compound; space group; case; method; remark; result; observed
Mo; Im-3m; cleavage through a sheet of Ru on Mo sites in the (100) plane, 2.52 Ru per nm² or 1 per 4 primitive cells of the plane, neutral cell, cut between atomic planes 1.58 Å apart; PBEsol on rescaled r2SCAN geometries; "not checked against measurements; may be of another magnetic state"; energy per unit cross-sectional area to cleave into two relaxed surfaces 6.59 J/m2; -
Ni(tmeda)Cl2 adsorbed on Al-terminated Ni2Al3(10-11); -; tmeda: tetramethylethylenediamine; detailed balance with unit sticking on RPBE//rev-vdW-DF2; "the same calculation in rev-vdW-DF2 missed its lab check on binding energies; may be bound too weakly, as this method favours another spin"; "desorption rate constant at 200 °C, log10(k/s⁻¹) -14.9; desorption rate constant at 300 °C, log10(k/s⁻¹) -9.3; desorption rate constant at 400 °C, log10(k/s⁻¹) -5.4"; -
Ti5Si3; P63/mcm; B migration by the interstitial mechanism, in the slowest direction, within the (001) plane; r2SCAN + harmonic transition-state theory; not checked against measurements; "log10 of the diffusion coefficient in m²/s at 100 °C -49.2; log10 of the diffusion coefficient in m²/s at 400 °C -29.4; log10 of the diffusion coefficient in m²/s at 800 °C -20.3; effective activation energy of diffusivity, −kB d(ln D)/d(1/T), at 400 °C 3.28 eV; base-10 logarithm of the Arrhenius prefactor for diffusion in m²/s at 400 °C -4.8"; -
layered hexagonal (held flat) AlN with O on 6.25% of anion sites and compensating vacancies on 2.08% of cation sites; -; clamped to the wurtzite phase's (0001) plane at +3% biaxial strain, Al47N45O3 cell; PBEsol; not checked against measurements; "lattice constant a 3.207 Å; unit-cell edge c 4.245 Å"; -
ordered AlSb0.75As0.25; #215; Cl incorporated on the As sublattice, ordered structure, atoms exchanged with the bulk elements; r2SCAN+rVV10 with HSE06 band edges; not checked against measurements; "formation energy ΔEf with the Fermi level at the center of the bandgap 1.01 eV; ground-state defect charge for EF − EV = Eg/2 2 e"; -
vacant Si site near the SiO2/Si(001) interface (structural model 3); -; Si side of interface 1, depth 4.9 Å, site with 4 Si neighbors, EF = E_VBM of Si, Si reference; HISS; "one site in one model; not checked against measurements"; "ΔEf, charge state +2 4.03 eV; ΔEf, charge state +1 3.85 eV; ΔEf, charge state -2 6.23 eV"; -
Si(001)/SiO2/HfO2 stack; -; "Si atom (bonded to 1 F at 1.60 Å, 1 O at 1.62 Å and 2 Si at 2.33 to 2.34 Å; bonded to the added F; 0.5 Å into the Si from the Si/SiO2 interface at the channel's lower face) at a Si dangling bond (backed by two Si and one O) with added F (charge 0; 0.1 Å into the amorphous SiO2 from the Si/SiO2 interface at the channel's lower face) in a stack"; HSE06 ΔSCF; "atoms' shifts narrowly missed their lab check; one small model of the interface; the frozen core made Si's shifts 12% too large in test molecules"; binding-energy shift of the Si 2p photoemission line from its mean position in the defect-free Si interior 1.92 eV; -
sapphire (aluminum(III) oxide); -; pair made of N incorporated on the O sublattice and Ca incorporated on the Al sublattice, charge +1, spin 1/2, about C1 symmetry, nucleus: O with 1 N at 1.42 Å and 2 Al at 1.87 to 2.07 Å, 1.42 Å from the atom with the most spin; PBEsol on HSE06 geometries; this charge is never the stable one; "a_iso(¹⁷O) -4.15 MHz; anisotropic ¹⁷O hyperfine coupling constant b (A∥ = a + 2b) -15.7 MHz; ¹⁷O quadrupolar coupling constant CQ -12.9 MHz; Voronoi spin population of the atom 0.082 electrons"; -
RhSi (rhodium monosilicide); #62; Cl at an interstitial site, lowest-energy site, Cl kicks out Si and occupies its site, Cl coordinated by 4 Rh and 3 Si, host Si displaced off-lattice; r2SCAN; -; "Cl Bader charge -0.62 e; Cl Bader volume 14.7 Å^3"; -
β-Si3N4(0001) with 6.0 OH and 6.0 NH per nm²; -; "band of the Si-O stretch of O bonded to Hf and Si (mixed with the Hf-O stretch of O bonded to Hf and Si; one mode per cell) at the reacting site after the step O-H* + HfCl4 → O-HfCl3* + HCl, 1.5 nm² cell"; HSE06-D3(BJ); the product may have lower forms; mean internuclear distance r of the bonds taking part in the stretch 1.632 Å; -
bare wurtzite ZnO(10-10); -; "etch step *OH + *OH → *O + H2O(g) (H2O forming from OH and a neighbouring OH; once the site has reacted with 2 HBr), 1.34 nm² cell"; r2SCAN+rVV10; -; "change in the slab's outward dipole per simulation cell on going from the unreacted surface to the saddle point -0.12 e Å; slab HOMO energy vs. vacuum after reaction, with any gas-phase product removed -6.16 eV; vacuum-aligned lowest unoccupied level of the product slab, free of gaseous products -4.90 eV; dipole moment change Δμz per cell (z pointing out of the surface, after minus before the step, any volatile product removed) -0.07 e Å"; -
m-hafnium(IV) oxide; -; pair made of a vacancy on the O sublattice and Nb incorporated on the Hf sublattice, charge +2, spin 1/2, on the O site with 3 Hf at a mean 2.08 Å, about C1 symmetry, nucleus: O with 1 Nb at 2.02 Å and 3 Hf at 2.17 to 2.30 Å, 2.02 Å from the atom with the most spin; HSE06; -; atomic p spin population ρp (PAW sphere) 0.008 electrons; -
one Nb atom on free-standing monolayer 1H-MoSe2 with one Se vacancy in the upper face; -; -; HSE06+rVV10 on r2SCAN+rVV10 geometries; the same calculation in r2SCAN+rVV10 missed its lab check; "depth of the deepest binding site below the free-atom energy (positive if bound) 5.82 eV; energy of the most strongly bound site measured from the adatom state on the pristine sheet -3.55 eV"; -
β-gallium sesquioxide; #12; pair made of C incorporated on the O sublattice and C incorporated on the O sublattice, charge +1, spin 1/2, on the O site with 3 Ga at a mean 1.91 Å and the O site with 3 Ga at a mean 1.91 Å, about Ci symmetry, nucleus: C with 1 C at 1.30 Å and 2 Ga at 1.97 to 2.13 Å, part of the defect and with the most spin, mean of 2 alike; r2SCAN on HSE06 geometries; in a test radical the isotropic part was over 25% off the all-electron value; "isotropic ¹³C hyperfine coupling constant 11.0 MHz; axial component b of the carbon-13 hyperfine tensor (A∥ = a + 2b) 23.8 MHz"; -
α-cristobalite SiO2(101) surface with 4.9 single silanols/nm²; -; "etch step (*O)3SiF + HF(g) + H2O(g) → (*O)2SiF2 + *OH + H2O(g) (HF breaking the Si-O back bond, with H2O as the proton's relay; biaxially strained by -4%), cell area 1.50 nm²"; transition-state theory on rev-vdW-DF2//r2SCAN+rVV10; "r2SCAN+rVV10 missed its lab check on barriers; the products lie above the transition state"; "decadic logarithm of the barrier-crossing rate constant in s⁻¹ from the adsorbed state at 25 °C -10.5; decadic logarithm of the barrier-crossing rate constant in s⁻¹ from the adsorbed state at 250 °C -0.9; decadic logarithm of the barrier-crossing rate constant in s⁻¹ from the adsorbed state at 600 °C 4.2"; -
CoCp2 adsorbed on hydroxylated bixbyite Y2O3(111), with 3.1 bridging OH per nm²; -; non-dissociative adsorption, θ = 0.52 nm⁻²; r2SCAN+rVV10; -; "minimum C-Y distance between adsorbate C and surface Y 2.98 Å; largest-magnitude change in Co-C bond length on adsorption (signed) -0.042 Å; largest C-C bond length change upon adsorption 0.013 Å"; -
Ta2C (ditantalum carbide); #164; Sb diffusion by exchange with a vacancy, occupying the Ta lattice site, associated with a missing Ta atom; PBEsol on r2SCAN geometries; the same calculation in r2SCAN missed its lab check; activation energy of diffusion at a fixed vacancy concentration 3.12 eV; -
amorphous HfSiO4; -; reaction Si-O + NH3 → Si-NH2 + H-O of one molecule with one Si-O bond, at one 1.6 Å bond picked for a low transition state, with the attacked Si bonded to 4 O, and the leaving O to 2 Si at an angle of 130° to the bond; r2SCAN+rVV10; "a learned potential made the glass; other bonds change too"; zero-point vibrational energy correction for the pre-reactive complex with respect to the separated molecule and glass 0.14 eV; -
clean (111)B surface of GaAs with 2×2 reconstruction; -; neutral Se atom on As's site, 1.66 nm² supercell; rev-vdW-DF2//r2SCAN+rVV10; "r2SCAN+rVV10 missed its lab check; includes a rearrangement of the surface; its electronic state is in doubt"; E_seg (atomic layer 5 → 3, negative if favorable) 0.03 eV; -
amorphous ternary oxide containing gallium and zinc in a mole ratio of 1 to 2; -; O atom (neighbours Zn at 1.88 Å (which has 4 O), Zn at 1.89 Å (4 O), Zn at 1.90 Å (5 O)), quenched structure 1, no defects, broadening of 1 eV, energy axis shifted so the ZnO peak matches experiment; LAK with a full core hole on r2SCAN geometries; "not checked against measurements; a learned potential made the glass"; "peak absorption cross section at the oxygen K edge (1st peak out of 3) 1.01 Mb; oxygen K-edge photoabsorption cross section at peak 2 of 3 0.44 Mb; O K-edge absorption cross section at the 3rd of 3 peaks 0.41 Mb"; -
TiN(100) (clean surface); -; "surface Ti atom (bonded to 5 N, and to F of the adsorbate; 0.1 Å below the adsorbate-free surface's top heavy atom; one of 2 alike) beside intact adsorbed SiF2, θ = 0.86 nm⁻²"; RPBE ΔSCF on r2SCAN+rVV10 geometries; its lab check passed, but had no case like this; XPS chemical shift of Ti 2p3/2 from the substrate component 0.12 eV; -
gas-phase dissociation Ti(SiH3)(NMe2)3 → Ti(SiH3)(NMe2)2 + NMe2; -; -; PBE0-D3(BJ)//ωB97X-D3(BJ); not checked against measurements; dissociation energy at 0 K 3.45 eV; -
RhH(PF3)3 + HI → RhH2I(PF3)3 (gas phase, oxidative addition); -; -; PW6B95-D3(BJ)//ωB97X-D3(BJ); the same calculation in ωB97M-V missed its lab check on transition metals' reaction enthalpies; enthalpy change of the reaction at 298 K -101.0 kJ mol⁻¹; -
glassy La2Si2O7; -; reaction La-O + NH3 → La-NH2 + H-O of one molecule with one La-O bond, for one 2.43 Å La–O linkage taken as typical, its attacked La having 8 bonds to O and its outgoing O having 1 to Si and 2 to La, at 108° and 157° to the linkage; transition-state theory on r2SCAN+rVV10; "not checked against measurements; a learned potential made the glass; other bonds change too; the search is unsure in glasses with a metal; includes a lasting rearrangement of the glass; a higher saddle may lie on the way; no tunnelling or back reaction"; "log10 of the reaction rate per bond in s⁻¹ at 400 °C, in equilibrium with the gas at 1 bar -5.0; log10 of the reaction rate per bond in s⁻¹ at 900 °C, in equilibrium with the gas at 1 bar -0.8"; -
C on S's site beside C on S's site across the layer in free-standing monolayer 2H-WS2; -; -; HSE06; -; "charge state with the lowest formation energy at midgap EF -1 e; q_max (stable charge states) 0.00 e; lowest accessible stable charge state q -2 e"; -
ZrSe2/CuBiP2Se6 heterostructure (monolayer on polar monolayer); -; polar layer strained into a √3×√3 on 1×1 coincidence cell at 30° rotation, with both its copper side and its dipole facing ZrSe2; HSE06-D3(BJ) on r2SCAN+rVV10 geometries; not checked against measurements; vacuum-to-vacuum electrostatic potential step (top minus bottom) 0.207 V; -
Ti2AlN; #194; Sn diffusion by exchange with a vacancy, occupying the Al lattice site, associated with a missing Al atom; optB86b-vdW on r2SCAN geometries; not checked against measurements; solute–vacancy binding enthalpy at 0 K (positive when the pair is bound) 0.25 eV; -
amorphous In-Ga-Zn oxide (In:Ga:Zn = 1:4:1); -; O atom (bonded to 2 In and 1 Ga at 1.84 to 2.10 Å), defect-free, quenched sample 3; r2SCAN; "such values missed their lab check; a learned potential made the glass"; "¹⁷O quadrupole coupling C_Q (eQV_zz/h) 4.95 MHz; quadrupolar asymmetry parameter ηQ 0.71"; -
Al(N(CH3)2)3Cl* decomposition to Al(N(CH3)2)3* + Cl* on the Al termination of NiAl(100); -; -; RPBE//rev-vdW-DF2; this method puts whole depositions too far uphill; ΔE of reaction with adsorbates at infinite separation -0.57 eV; -
interfacial Ge dangling bond (Si₂Ge back-bonds) at SiO2 on unstrained Si0.25Ge0.75(001); -; 0.9 Å into the Si0.25Ge0.75 from interface 1, total charge +1, reaction: Ge-H → bare Ge + H in a nearby bond; HSE06; "one path at one site in one model; an end point may not be fully relaxed; the products have a lower arrangement; this method missed its lab check"; final-state energy relative to the neutral passivated site and a hole at the Si0.25Ge0.75 valence-band maximum 2.22 eV; -
polar orthorhombic (Pca21) HfO2 with Er on 6.25% of the cation sites and compensating vacancies on 1.56% of the O sites; -; εxx = εyy = 0% referred to the polar phase's (111) plane, this phase's own lowest-energy orientation, one SQS realization, Hf30Er2O63; PBEsol; not checked against measurements; "pseudocubic lattice parameter, shortest axis 5.033 Å; intermediate pseudocubic lattice parameter 5.076 Å; length of the longest pseudocubic cell edge 5.235 Å"; -
AlN (aluminium nitride); #216; -; PBEsol; -; a 4.379 Å; a = 4.38 Å (zincblende)